Simulation summary

* MFM capacitor at V = 0 (film: Pca21 Hf₀.₅Zr₀.₅O₂ (001), both electrodes: TaN (111) with Ta termination), 8 cation planes thick, ordered alloy, rock-salt TaN strained to fit the film, abrupt single-domain model, polarization counted from cubic fluorite, with 1/2 H added for each outermost cation at its top interface, polarized away from the top interface: TASK on r2SCAN+rVV10 geometries (remark: not checked against measurements; an electrode reconstructed in the reference capacitor) top-interface n-type SBH change from its stoichiometric value -0.14 eV